crystal  case  method  remark  energy change from the stoichiometric interface relative to O₂ and H₂ at 0 K, uncorrected [eV per OH added]
a shorted capacitor of polar (Pca21) ZrO2 (001) between Ti-ended TiN(111) electrodes  8 cation planes thick, rock-salt TiN strained to fit the film, abrupt single-domain model, polarization counted from cubic fluorite, with 1/2 O added and 1/2 H added for each outermost cation at its top interface, polarized away from the top interface  PBEsol with a finer k-mesh on r²SCAN+rVV10 geometries  not checked against measurements; includes any change in the interface's reconstruction  -5.53